Calculated properties

Sr8CrNb15O48 (space group P1) by r²SCAN → theoretical density 5.10 g/cm³, energy relative to competing phases 19 meV/atom, energy of cohesion 6.55 eV atom⁻¹
LaY₇N₈ (space group Fm-3m, no. 225) by r²SCAN → total magnetic moment per atom 0.00 μB per atom
NaIn₅Se₄S₄ (space group F-43m, no. 216) by r²SCAN+rVV10 → total magnetic moment per atom 0.00 μB per atom
Y₂OS₂ (space group Pnma, no. 62) by r²SCAN → incompressibility 84 GPa
Ag₂Nb₃AsS₆ (100) (space group Amm2, no. 38) by r²SCAN (remark: on the Ag2As side of (100), nearest to Ag and As) → r2SCAN activation energy for H₂ dissociation from the gas phase 0.99 eV, r²SCAN co-adsorption energy of adjacent H₂ fragments 0.45 eV, transition-state energy E_TS for dissociative adsorption of H₂ (r²SCAN) 0.99 eV
Ru₃Ga (space group C2, no. 5) by r²SCAN → cell volume per atom 13.7 Å³/atom
Ca₈Ni₃Au₅ (space group Cmm2, no. 35) by r²SCAN → ΔE_f -0.54 eV atom⁻¹
MnW₃O₁₂ (space group P-1, no. 2) by r²SCAN+U → total magnetic moment per atom 0.00 μB per atom